amorphous In-Ga oxide (In:Ga = 1:1), O atom (bonded to 1 In and 3 Ga at 1.97 to 2.16 Å), defect-free, quenched sample 5 by LAK on r2SCAN geometries (remark: such values missed their lab check; a learned potential made the glass) => NQCC C_Q for ¹⁷O 1.63 MHz
bare Rh(111), C atom (in C8H13Pt; bonded to 3 H and Pt; C-Pt 2.05 Å) of the adsorbed product of the step Pt(MeCp)Me3 → Pt(MeCp)Me2* + Me*, coverage 1.01 per nm² by r2SCAN ΔSCF on r2SCAN+rVV10 geometries (remark: not checked against measurements; the product may have lower forms; a charge-transfer final state, so the main line may lie higher) => C 1s XPS chemical shift vs. C bonded to 3 H and Pt in gas-phase (MeCp)PtMe3 (adsorbate-free surface work function added) -0.72 eV, final-state (screening) part of the C 1s shift (relative to C bonded to 3 H and Pt in gaseous Pt(MeCp)Me3, after adding the adsorbate-free surface's work function) -1.83 eV
nitrogen substituting for oxygen near the interface of amorphous Al$_2$O$_3$ on amorphous InGa$_3$Zn$_2$O$_8$, 0.2 Å deep in the a-InGa$_3$Zn$_2$O$_8$ layer measured from interface 1, bonded to 1 Al, 1 Ga and 1 Zn by r²SCAN (remark: one site in one model; a metastable level in HSE06; the glass itself may hold the carrier; includes a wider rearrangement of the stack; not converged with the cell's size; the same calculation in HSE06 missed its lab check) => defect level (+2/+1) above E$_V$ of a-InGa$_3$Zn$_2$O$_8$ 1.45 eV
4H-SiC, titanium–oxygen defect pair (Ti$_\text{Si}$–O$_\text{i}$), polytype 4H, quasicubic (k) Si lattice site, defect charge +1, total spin 1/2, point group ≈ Cs by DD-PBE0 on HSE06 geometries => total spin population on the C atoms 0.73 electrons, total spin population on the O atoms 0.07 electrons, total spin population on the Si atoms 0.07 electrons, total spin population on the Ti atoms 0.14 electrons
Pd in place of one Ta atom 0.6 Å below the N-terminated ε-TaN(10-11) surface by r2SCAN+rVV10 on rescaled rev-vdW-DF2 geometries (remark: the same calculation in rev-vdW-DF2 missed its lab check on pure metals; reference state: metastable, as a structure with a displaced host atom lies over 1 eV lower) => energy change on moving the impurity to this site from an equivalent site 3.7 Å below the surface -3.75 eV
Ni2Si (Pnma), He trapped at a vacancy of Si by r²SCAN (remark: not checked against measurements) => log₁₀ c$_v$ for 50% He trapping at 100 °C (c$_v$ in vacancies per host atom) -37.4, log₁₀ c$_v$ for 50% He trapping at 400 °C (c$_v$ in vacancies per host atom) -21.1, log₁₀ c$_v$ for 50% He trapping at 800 °C (c$_v$ in vacancies per host atom) -13.6
(Ca, Ti)-codoped w-GaN with Ca on 8.33% and Ti on 8.33% of cation sites, ε = +2% (biaxial), (0001) film, Ga$_{40}$Ca$_4$Ti$_4$N$_{48}$ SQS supercell, collective wurtzite-to-wurtzite inversion via the layered-hexagonal geometry by HSE06 on r2SCAN+rVV10 geometries => calculated energy gap (at the transition state) 2.69 eV
Ta (Im-3m, cubic), substitutional yttrium (YTa) by optB86b-vdW on r2SCAN geometries (remark: not checked against measurements; may not be converged with the cell's size) => heat of solution of Y from bulk yttrium 1.86 eV
Pd cluster with 2 atoms on Ti(0001), lowest-lying isomer found, unreacted with the support by RPBE (remark: the same calculation in r2SCAN+rVV10 missed its lab check; the slab's magnetism may be an artefact) => binding energy per atom relative to isolated adatoms (positive = bound) 0.03 eV, E$_{detach}$ (one atom to an isolated adatom) 0.06 eV, binding energy per atom relative to free atoms (positive = bound) 4.26 eV
monoclinic HfO2 (P21/c), Nb on Hf's site next to interstitial O, charge 0, spin 1/2, about C1 symmetry, nucleus: Hf with 8 O at 2.04 to 2.36 Å, 2.18 Å from the atom with the most spin by DD-PBE0 on HSE06 geometries (remark: this charge is never the stable one) => spin-up minus spin-down electron count in the atom's Voronoi cell -0.013 electrons
ordered GeSe$_{0.75}$S$_{0.25}$ (P-1, triclinic), molybdenum substitutional on germanium (MoGe), ordered alloy, Wyckoff position 2i with 1 S and 2 Se neighbors at an average distance of 2.53 Å by r2SCAN+rVV10 with HSE06 band edges (remark: such peaks were too low in GaN) => emission maximum assuming radiative electron capture by a center of charge +1 0.53 eV
rock-salt MgO with 1 Ti and 2 Li on Mg sites in a 16-formula-unit supercell, minimum-energy configuration among those sampled, fully optimized, I4/mmm symmetry, a ≤ b ≤ c in pseudocubic notation by r2SCAN+rVV10 (remark: this method missed its lab check) => soft-mode frequency along the a axis 263 cm⁻¹, soft-mode wavenumber along b 276 cm⁻¹, frequency of the soft mode polarized along c 276 cm⁻¹, soft-mode fraction of the ionic dielectric constant along a 0.13, Δε$_{soft}$/ε$_{ion}$ along b 0.12, soft-mode share of the c-axis lattice permittivity 0.12
the reaction SiHCl3* → SiHCl2* + Cl* on Si-terminated tetragonal MoSi2(112) precovered with 14.5 F per nm², 1.24 nm² cell by harmonic transition-state theory on optB88-vdW//rev-vdW-DF2 (remark: the same calculation in rev-vdW-DF2 missed its lab check on clean surfaces' barriers; the surface itself rearranges; the layer rearranges into a higher form than its reference, and a lower one may exist; an adsorbed state may be short-lived; the layer has a lower arrangement that the search missed; may include a further rebuilding of the surface) => log10 of the reverse reaction rate per site in s⁻¹ at unit coverages and 300 °C -8.7
reactant complex of the gas-phase abstraction MoO2(acac)2 + OH → MoO2(CH3C(O)CHC(CH2)O)(acac) + H2O, doublet; acac: acetylacetonate by ωB97X-D3(BJ) => length of the C–H bond that is cleaved in the reaction 1.10 Å, Mayer bond order for the carbon–hydrogen bond that undergoes cleavage in the reaction 0.94, d(O–H) for the bond formed by the reaction 3.01 Å, O-H Mayer bond order (bond formed by the reaction) 0.00
amorphous gallium zinc oxide with an atomic Ga:Zn ratio of 5:1, O atom (bonded to 3 Ga; 3.68 Å from the defect) at interstitial H (charge -1; as a hydroxyl; nearest metals Zn at 2.5 Å, Ga at 2.5 Å, Ga at 2.5 Å, Ga at 2.6 Å and Ga at 2.8 Å) by HSE06 on r2SCAN geometries (remark: such values missed their lab check; a learned potential made the glass; metals trap two of the electrons; includes a lasting rearrangement of the glass) => NQCC C_Q for ¹⁷O 5.86 MHz
decomposition of adsorbed Mo(CO)6 to adsorbed Mo(CO)5 and adsorbed CO on Mo(321) with 10.8 preadsorbed H atoms per nm², periodic surface cell of 1.67 square nanometres by harmonic transition-state theory on optB88-vdW//rev-vdW-DF2 (remark: the same calculation in rev-vdW-DF2 missed its lab check on clean surfaces' barriers; the saddle has no imaginary mode on a rigid slab; may be too fast, as any rise to the separated fragments isn't counted) => decadic logarithm of the reactive sticking coefficient at 300 °C in the absence of blocking by the layer 0.0
amorphous In-Zn oxide (In:Zn = 1:5), Zn atom (bonded to 4 O; 3.29 Å from the defect) at an O vacancy with one H 4.0 Å away (charge -1; as H on metal; the missing O was bonded to 4 Zn; the metals nearest to the vacant site are In at 1.9 Å, Zn at 2.0 Å, Zn at 2.0 Å, Zn at 2.0 Å and In at 3.2 Å) by r²SCAN (remark: such values missed their lab check; a learned potential made the glass; it may ionize in a larger cell; metals trap two of the electrons, and in HSE06 such forms are almost never as stable as charge +1; the sign means little, as η is near 1) => C_Q (e²qQ/h) of ⁶⁷Zn 15.6 MHz, electric-field-gradient (EFG) asymmetry η 0.96
reactant complex (RC) for the ligand-exchange reaction HfCl$_4$ + In(CH$_3$)$_3$ → Hf(CH$_3$)Cl$_3$ + In(CH$_3$)$_2$Cl in the gas phase, spin-zero state by PW6B95-D3(BJ)//ωB97X-D3(BJ) (remark: not checked against measurements) => ΔH(298 K) relative to separated reactants -38.3 kJ/mol
antipolar orthorhombic (Pbca) ZrO2 with Ga on 6.25% of the cation sites and compensating vacancies on 1.56% of the O sites, clamped to the polar phase's (001) plane at -3% biaxial strain, in its own lowest orientation, one quasi-random Zr30Ga2O63 cell by GGA-PBEsol (remark: not checked against measurements) => shortest cell edge in the pseudocubic setting 4.890 Å, intermediate pseudocubic lattice constant 5.090 Å, pseudocubic long-axis length 5.275 Å
diamond-cubic Ge (Fd-3m), Cr on Ge's site, at the measured lattice, charge -1, spin 3/2, about C3v symmetry, nucleus: Ge with 4 Ge at 2.45 to 2.46 Å, 6.17 Å from the atom with the most spin, mean of 6 alike by PBEsol on HSE06 geometries (remark: may be spin-contaminated; sensitive to the k-mesh) => spin-up minus spin-down electron count in the atom's Voronoi cell -0.010 electrons
amorphous indium zinc oxide with an atomic In:Zn ratio of 5:1, In atom (bonded to 6 O; 3.57 Å from the defect) at interstitial H (charge -1; as H on metal; nearest metals Zn at 1.7 Å, In at 1.9 Å, In at 2.3 Å, In at 3.1 Å and In at 3.4 Å) by r²SCAN (remark: not checked against measurements; a learned potential made the glass; usually not the lowest form at this charge; without the cell's charged background, about 0.2 eV higher per unit of positive charge; with the core hole its sign may differ) => In 1s XPS binding energy shift (initial-state approximation) referenced to the mean of all In sites in the defect-free film -0.29 eV, initial-state chemical shift of the In 1s XPS binding energy from the same atom's defect-free value 0.07 eV
a shorted capacitor of polar (Pca21) Hf0.5Zr0.5O2 (001) between Ti-ended TiN(111) electrodes, 8 cation planes thick, ordered alloy, rock-salt TiN strained to fit the film, abrupt single-domain model, polarization counted from cubic fluorite, with 1/2 H added for each outermost cation at its top interface, polarized toward the top interface by spin-polarized r2SCAN+rVV10 on geometries relaxed without spin (remark: the same calculation in HSE06 missed its lab check) => electron barrier Φ$_e$ at the interface with negative bound polarization charge 1.00 eV, Φ$_n$ (P pointing toward the interface) 1.46 eV, hole Schottky barrier height with polarization pointing away from the interface 3.63 eV, hole barrier Φ$_h$ at the interface with positive bound polarization charge 3.17 eV
interstitial H in amorphous In-Mg oxide (In:Mg = 5:1), mean over 5 sites with 1 In + 2 Mg around the hydroxyl's O by HSE (remark: a learned potential made the glass; not checked against measurements) => lowest single-hop barrier for proton transfer to another O, charge +1 0.69 eV
solution-phase (water) cleavage of Si-H in cluster SiH$_2$(CH$_3$)-H representing H-rich SiC or SiCO, by HF$_2$⁻, 3 additional explicit water molecules, 1 M etchant, associative mechanism by r2SCAN-D4/SMD//B3LYP-D4 (remark: this method missed its lab check) => Gibbs free energy of the reactant complex relative to the separated reactants at 25 °C 27.0 kJ/mol, ΔG‡(TS1) vs. separated reactants (Si–F formation, 25 °C) 79.5 kJ/mol, free energy of the adduct intermediate relative to the isolated reactants at 25 °C 73.6 kJ/mol, ΔG of the product complex vs. separated reactants (25 °C) -52.9 kJ/mol
amorphous In-Ga-Zn oxide (In:Ga:Zn = 3:2:1), O atom (bonded to 2 In and 1 Ga at 1.85 to 2.19 Å), defect-free, quenched sample 4 by LAK on r2SCAN geometries (remark: such values missed their lab check; a learned potential made the glass) => NQCC C_Q for ¹⁷O 4.16 MHz
zinc-blende GaP, magnesium–vacancy defect pair (MgGa–VGa), charge -2, atom: P with 2 Ga at 2.40 to 2.41 Å, 1 P at 2.42 Å and 1 Mg at 2.69 Å, 1.8 Å from the defect by r2SCAN ΔSCF (remark: such values missed their lab check, which had only other elements; one k-point can split like atoms by about 0.3 eV) => initial-state term of ΔE$_B$(P 2p) (defective minus perfect crystal) -0.11 eV
second transition state (TS2) of Si–Si bond oxidation by the ClO⁻ anion in water, SiF$_3$–SiH$_3$ cluster model of Si, 3 further explicit waters, etchant at 1 mol/L, multistep oxidation; at this point: 2 Si-O bonds form, Si-Si breaks, O-Cl breaks and 2 H transfers by ωB97M-V/SMD//B3LYP-D4 => WBI of the Si–Si bond to the leaving group 0.78, net atomic charge of the silicon centre from intrinsic atomic orbitals 1.65 e, leaving Si atom charge (IAO) 0.22 e, Si-O WBO (bond being formed) 0.31
cubic BP, iridium substitutional on boron (IrB) by DD-RSH-CAM (remark: spin-orbit coupling matters here, and is left out; less sure for a partly filled d or f shell) => (+2/+1) level relative to the valence band maximum 0.34 eV, (+2/+1) level's depth below the conduction band minimum 1.62 eV, (+1/0) level relative to the valence band maximum 0.85 eV, donor ionization energy (+1/0) 1.10 eV
bare Nb(110), reaction Ti(NMe2)4 → Ti(NMe2)3* + NMe2* (dissociative adsorption), 1.23 nm² cell by rev-vdW-DF2//r2SCAN+rVV10 (remark: not checked against measurements) => energy change from the separated reactants to the product, at the best site located -2.91 eV
(Ca, W) co-doped monoclinic HfO$_2$ (P21/c) with 6.25% Ca and 6.25% W on the cation sites, fully relaxed Hf$_{28}$Ca$_2$W$_2$O$_{64}$ supercell, one special quasi-random structure by HSE (remark: not checked against measurements) => average high-frequency dielectric constant ε$_∞$ 4.33
wz-ZnO with La and compensating vacancies on 12.5% and 6.25% of the cation lattice sites, respectively, zero external stress, single Zn$_{39}$La$_6$O$_{48}$ SQS cell, concerted ferroelectric switching via layered hexagonal geometry by LDA (remark: not checked against measurements) => polarization reversal barrier 145.9 meV per formula unit, energy offset of the reversed-polarization state from the starting state, without dopant migration 23.9 meV per formula unit, spontaneous polarization P$_s$ (half the switched charge along c) 86.0 μC cm⁻²
H atom transfer from adsorbed SiHBr$_2$ to the Si-terminated Mo$_5$Si$_3$(110) surface, leaving SiBr$_2$* by harmonic transition-state theory on r2SCAN+rVV10//rev-vdW-DF2 (remark: the same calculation in rev-vdW-DF2 missed its lab check on barriers) => log10 of the rate constant of the forward reaction in s⁻¹ at 200 °C 5.8, log10 of the rate constant of the forward reaction in s⁻¹ at 300 °C 7.1, log10 of the rate constant of the forward reaction in s⁻¹ at 400 °C 8.1, log10 of the reverse reaction rate per site in s⁻¹ at unit coverages and 300 °C 5.6